First-principles data

gaseous In(NHMe), name: (methylamido)indium by binary-encounter-Bethe (BEB) theory on Hartree-Fock orbitals with an ωB97M-V threshold (remark: not checked against measurements) → Maxwell-averaged electron ionisation rate coefficient ⟨σv⟩ at Te = 2 eV 9.1e-16 m³/s, Maxwell-averaged electron ionisation rate coefficient ⟨σv⟩ at Te = 3 eV 4.9e-15 m³/s
gaseous Ga(NEt2)2, name: bis(diethylamido)gallium by binary-encounter-Bethe (BEB) theory on G0W0 levels//ωB97X-D3(BJ) (remark: not checked against measurements) → Maxwell-averaged electron ionisation rate coefficient ⟨σv⟩ at Te = 2 eV 1.4e-15 m³/s, Maxwell-averaged electron ionisation rate coefficient ⟨σv⟩ at Te = 3 eV 8.7e-15 m³/s, Maxwell-averaged electron ionisation rate coefficient ⟨σv⟩ at Te = 5 eV 4.9e-14 m³/s, Maxwell-averaged electron ionisation rate coefficient ⟨σv⟩ at Te = 10 eV 2.4e-13 m³/s
gaseous InH(NMe2)2, name: bis(dimethylamido)hydridoindium by binary-encounter-Bethe (BEB) theory on G0W0 levels//ωB97X-D3(BJ) (remark: not checked against measurements) → Maxwell-averaged electron ionisation rate coefficient ⟨σv⟩ at Te = 2 eV 9.7e-16 m³/s, Maxwell-averaged electron ionisation rate coefficient ⟨σv⟩ at Te = 3 eV 6.1e-15 m³/s, Maxwell-averaged electron ionisation rate coefficient ⟨σv⟩ at Te = 5 eV 3.4e-14 m³/s, Maxwell-averaged electron ionisation rate coefficient ⟨σv⟩ at Te = 10 eV 1.6e-13 m³/s
gaseous Re(NMe2), name: (dimethylamido)rhenium by binary-encounter-Bethe (BEB) theory on G0W0 levels//ωB97X-D3(BJ) (remark: not checked against measurements) → Maxwell-averaged electron ionisation rate coefficient ⟨σv⟩ at Te = 2 eV 1.9e-15 m³/s, Maxwell-averaged electron ionisation rate coefficient ⟨σv⟩ at Te = 3 eV 9.1e-15 m³/s, Maxwell-averaged electron ionisation rate coefficient ⟨σv⟩ at Te = 5 eV 3.9e-14 m³/s, Maxwell-averaged electron ionisation rate coefficient ⟨σv⟩ at Te = 10 eV 1.5e-13 m³/s